Simulation summary

formula	space group	functional	result
monoclinic Lu2O4	P2_1/c	HSE	calculated least direct gap 6.11 eV
Li2BeGeS4	I-42m	HSE	calculated least direct gap 3.04 eV; calculated band gap with spin-orbit coupling 3.00 eV